[r²SCAN+rVV10] MnVSe3 (P21/m), (001) biaxial strain, ε = +0.75%: length of lattice vector a = 6.794 angstrom, cell parameter along the b axis = 3.516 angstrom, c-axis lattice parameter = 9.069 angstrom, D_calc = 5.549 g cm⁻³, average nearest-neighbor distance = 2.484 angstrom, minimum distance from Mn to its nearest neighbors = 2.466 angstrom
[GGA-PBEsol] IrSn (P21/c): length of lattice vector a = 5.081 angstrom, cell parameter along the b axis = 5.068 angstrom, c-axis lattice parameter = 6.124 angstrom, D_calc = 14.86 g cm⁻³, average nearest-neighbor distance = 2.687 angstrom, β angle of the conventional unit cell = 118.2 degrees
[r2SCAN meta-GGA] HfWO4 (P4/nmm), (001) biaxial strain, ε = -1%: length of lattice vector a = 3.513 angstrom, c-axis lattice parameter = 9.853 angstrom, D_calc = 11.65 g cm⁻³, average nearest-neighbor distance = 2.138 angstrom, minimum distance from O to its nearest neighbors = 2.125 angstrom, longest O–neighbour distance in the first coordination sphere = 2.531 angstrom
[r2SCAN meta-GGA] RhPt5 (P4/mmm), +4.5% biaxial strain in the (001) plane: length of lattice vector a = 2.893 angstrom, c-axis lattice parameter = 11.06 angstrom, D_calc = 19.35 g cm⁻³, average nearest-neighbor distance = 2.744 angstrom, minimum distance from Pt to its nearest neighbors = 2.717 angstrom, longest Pt–neighbour distance in the first coordination sphere = 2.893 angstrom